Simulation summary

[PBEsol ΔSCF on r²SCAN+rVV10 geometries] NiSi(010) (clean surface, Pnma indexing, b = shortest axis), surface Ni atom (bonded to 4 Si, and to Cl of the adsorbate; 0.2 Å above the adsorbate-free surface's top heavy atom) beside reacted TaCl5 (split into Cl3Ta (on Ni and Si) and 2 × Cl (on Si)), coverage 0.89 per nm² (remark: its lab check passed, but had no case like this; the thin slab distorts; the surface is metastable, as it has a lower form; other products may be lower): core-level Ni 2p3/2 binding-energy shift (relative to the substrate's own line) = -0.81 eV